DFT results

[PBEsol ΔSCF on r²SCAN+rVV10 geometries] hydroxylated m-HfO2(-111) with terminal and bridging OH coverages of 2.3 and 2.3 nm⁻², Si atom (bonded to N and 3 C; one of 2 alike) of intact adsorbed SiMe3(NHSiMe3), surface coverage 0.76 nm⁻² (remark: not checked against measurements): core-level Si 2p3/2 binding-energy shift (relative to Si bonded to N and 3 C in gaseous SiMe3(NHSiMe3)) = -0.09 eV
[HSE06 on r²SCAN geometries] GaN (gallium nitride) (P6_3mc, No. 186), Cr substituting for Ga at a c-type threading screw dislocation (TSD), b = [0001], u = [0001], lowest-energy core of those found, linear defect density 1/(10.4 Å) (remark: the same calculation in r2SCAN missed its lab check in Si): binding energy to the dislocation in charge state +1 (positive = attractive) = 1.16 eV, binding energy to the dislocation in charge state 0 (positive = attractive) = 1.32 eV
[transition-state theory on r²SCAN+rVV10] Si3N4 glass, one He atom, at the migration bottleneck of one glass model, inside a ring with 5 Si and 5 N members, centred 1.91 Å from the nearest atom before gas insertion, tightest contact 2.10 Å from guest He to host N (remark: not checked against measurements; a learned potential made the glass; uncertain by an order of magnitude or more; a real film may be far more permeable): common logarithm of that cell's permeation coefficient in mol/(m s Pa) for a dilute gas at 25 °C = -39.8, common logarithm of that cell's permeation coefficient in mol/(m s Pa) for a dilute gas at 200 °C = -30.1, common logarithm of that cell's permeation coefficient in mol/(m s Pa) for a dilute gas at 400 °C = -25.2, common logarithm of that cell's permeation coefficient in mol/(m s Pa) for a dilute gas at 900 °C = -20.2
[PBEsol ΔSCF on r²SCAN+rVV10 geometries] bare CoSi2(111), ending in a Si-Co-Si trilayer, C atom (in C2H6N; bonded to 3 H and N; one of 2 alike) of reacted Ta(NMe2)5 (split into C8H24N4Ta (on Co and Si) and C2H6N (on Si)), coverage 0.91 per nm² (remark: not checked against measurements; other products may be lower): C 1s CLS vs. C bonded to 3 H and N in gaseous pentakis(dimethylamido)tantalum(V), aligned to the vacuum level by adding the adsorbate-free slab's work function = -0.13 eV
[scalar-relativistic ωB97M-V] isolated neutral Co–Br atom pair, lowest state found, E(AB) − E(A) − E(B) (remark: not checked against measurements): two-body interaction energy at 2 Å separation = -2.677 eV
[LDA on r²SCAN+rVV10 geometries] vacuum-separated ZrO2 (111) slab containing 5 cation layers and constructed from the monoclinic structure (space group P21/c), after adsorption of 1 HF per 49 Å² on each of the two surfaces (remark: not checked against measurements): E_surf (mean of both faces, relative to the crystal and free HF at 0 K) = 0.74 J/m², E_rel w.r.t. monoclinic P21/c bulk and HF(g) at 0 K = 227.7 meV per cation, reaction energy per HF taken up by the bare film (negative if exothermic) = -2.408 eV
[ωB97X-D3(BJ)] gaseous HfCl4(C2H4), name: tetrachloro(ethylene)hafnium: ∠(Cl–Hf–Cl)_max = 118 °
[rev-vdW-DF2] dissociation of adsorbed TiBr3 into adsorbed TiBr2 and Br on Si/Ti-terminated C54 TiSi2(131) (a < b < c setting) (remark: this method missed its lab check): reaction barrier measured from the adsorbed reactant = 0.49 eV
[HSE06] Si dangling bond (backed by three N) with added H near the interface of SiO2 on Si3N4, 2.0 Å from interface 1 on the amorphous Si3N4 side (remark: one site in one model; a lower structure may be missing; not checked against measurements): reaction energy for defect passivation using H2 molecules as source or sink of atoms, Fermi level at the middle of the amorphous Si3N4 band gap (exothermic negative) = -1.84 eV
[rev-vdW-DF2//r²SCAN+rVV10] initially unpassivated nickel (111) surface with chlorine adsorbed to an areal density of 6.4 atoms/nm², removal of one surface atom as NiCl2(g), A = 0.62 nm² per surface cell (remark: not checked against measurements; an upper bound; its electronic state is in doubt): energy required for removal at the least strongly held site found, any ligands being taken from the surface = 5.06 eV
[HSE06-D3(BJ)//r²SCAN+rVV10] clean Si(001)-2×1 whose outermost atomic layer is Sb, neutral P atom on Si's site, lateral cell area of 2.36 nm² (remark: r2SCAN+rVV10 missed its lab check; its electronic state is in doubt): layer-9-to-layer-2 segregation energy, negative values favour segregation = 0.06 eV, segregation energy to the 3rd atomic layer from the 9th, between the dimer rows (negative = energetically favored) = 0.21 eV, energy of the atom in the fourth layer between the dimer rows relative to the ninth layer = 0.16 eV, energy of the atom in the fourth layer under a dimer row relative to the ninth layer = -0.10 eV, E_seg(9→6), negative = favourable = -0.01 eV
[RPBE ΔSCF on r²SCAN+rVV10 geometries] adsorbate-free W (110) facet, O atom (bonded to 3 W of the surface) of the adsorbed product of the step MoO2Cl2 → MoOCl2* + O*, surface coverage 0.88 nm⁻² (remark: not checked against measurements; the product may have lower forms): O 1s binding energy plus the adsorbate-free surface's work function minus the 1s binding energy of O bonded to Mo in gaseous MoO2Cl2 = -3.01 eV